[r2SCAN+rVV10] FeN2Se2 (space group C2/m): reflection dip wavelength λ_dip = 540 nm, dip reflectance = 26 %